First-principles data

B3 BeTe by AMSET (r²SCAN's bands fitted to HSE06's, with spin-orbit coupling) -> p-type Seebeck coefficient S (10¹⁹ cm⁻³, 300 K, AMSET) 251 uV/K, hole POP scattering rate at 300 K (undoped crystal) 6.2 per ps, fraction of hole scattering due to polar phonons in the pure crystal at 300 K 61 %
BeBaSiSe4 (No. 40), temperature: 300, bands: hse06, carriers: holes, doping: 19 by AMSET (r²SCAN's bands fitted to HSE06's, with spin-orbit coupling) -> p-type Seebeck coefficient S (10¹⁹ cm⁻³, 300 K, AMSET) 321 uV/K